Calculated properties

crystal	space group	system	functional	remark	result
MgZn6O7	No. 160	-	r²SCANh	-	calculated energy gap 2.23 eV
Mg2CdZnS4	No. 160	-	GGA-PBEsol	-	calculated energy gap 0.96 eV
barium oxide	No. 176	-	PBEsol+D3(BJ)	-	E − E_rocksalt 303.3 meV atom⁻¹
Ti2VWN2	P4mm	on the lattice of Ti2TaWN2	HSE06 hybrid DFT	-	density of electronic states g(E) within roughly 0.2 eV on either side of the Fermi level 0.434 states/eV per atom
Cd3Zn2Se3Te2	No. 8	-	DFT-LDA	doubtful: the gap is so narrow that the bands may be inverted	hole eff. mass (directional harmonic avg.) 0.095 mₑ
B2PSb	No. 160	8 GPa	r2SCAN meta-GGA	-	volume change -5.427 %
BeOsGe	No. 107	-	LAK	-	heat of formation -0.19 eV/atom
Rb2YScS4	No. 164	-	SCAN+rVV10	-	calculated minimum direct energy gap 2.939 eV
RuCu7	Fm-3m	-	GGA-PBEsol	without LO-TO splitting	highest optical phonon frequency at Γ 284 cm-1
chalcopyrite magnesium silicon phosphide	No. 122	-	GGA-PBEsol	doubtful	static relative permittivity 11.4
Mg2YAg3	No. 123	-	OFR2	-	calculated energy gap 0.00 eV
MgBeGe2P4	I-4	+1% biaxial strain in the (110) plane	HSE06 hybrid DFT	without LO-TO splitting	highest optical phonon frequency at Γ 523 cm-1
Bi3SbS4Br4	No. 1	-	rVV10	-	average electron effective mass 0.27 mₑ
SrNiSO6	No. 149	-	DFT-LDA	-	K0 142 GPa
indium(I) selenide	No. 63	keeping the In2Te lattice	HSE06 hybrid DFT	-	density of electronic states g(E) within roughly 0.2 eV on either side of the Fermi level 0.213 states/eV per atom
Ti2Al	No. 63	-	GGA-PBEsol	-	average volume per atom 16.1 A^3/atom
CaZn3Au4	No. 123	-	HSE06 hybrid DFT	-	density of electronic states g(E) within roughly 0.2 eV on either side of the Fermi level 0.253 states/eV per atom
PtCuAl2	No. 225	-	r2SCAN meta-GGA	-	density of electronic states g(E) within roughly 0.2 eV on either side of the Fermi level 0.205 states/eV per atom; Fermi-surface average of vF 11.93 10⁵ m/s; VRH shear modulus G 45.19 GPa; isotropic Young's modulus in the Voigt–Reuss–Hill (VRH) scheme 124.7 GPa; second-order elastic constant C11 187.4 GPa; second-order elastic constant C12 165.6 GPa
Mg4Mn3RuAl4	No. 71	-	GGA-PBEsol	-	magnetization M 0.55 μ_B/atom
Li2Pb2Se3	No. 12	-	GGA-PBEsol	-	heat of formation -0.79 eV/atom
Al4AsSb3	No. 115	-	GGA-PBEsol	-	average electron effective mass 0.15 mₑ
AgTaPt2	No. 25	-	PET-OMAD-S (machine-learned potential)	-	K0 222 GPa
MoV2S6	No. 148	+2.4% strain along [11-20], no Poisson relaxation	r²SCAN+rVV10	-	density of electronic states g(E) within roughly 0.2 eV on either side of the Fermi level 0.617 states/eV per atom; energy difference ΔE with respect to the unstrained lattice 5.438 meV atom⁻¹; uniaxial tensile stress (negative in compression) 3.983 GPa
Ba2CoAuN	P4/mmm	-	SOGGA	-	average volume per atom 22.1 A^3/atom